{"compound": "In solute at the Σ9(114)[11̄0] STGB in fcc Cu", "system": "one segregated atom for every 1.08 nm² of boundary", "method": "DFT-r2SCAN", "remark": "not checked against measurements", "free-surface segregation energy from a substitutional site in bulk Cu (negative if bound) (solute left where the cleavage finds it) [eV]": -1.16}